We ran DFT (PBEsol) on Mg2Zn3Se5 (R3m) and found that its mean electron effective mass is 0.12 m_e.